DFT results

Within LDA (VWN), intermetallic PtPdCoNi [Imma] is found to have a density of states within about 0.4 eV of the Fermi level of 1.473 states/eV per atom, a spin polarisation near the Fermi level of -60.09 % and a largest spin moment on one atom of 1.952 μB.

Within DFT (PBEsol), CrMn2Ni [Fm-3m] (remark: doubtful) is found to have a net magnetic moment of 1.0 μB/atom.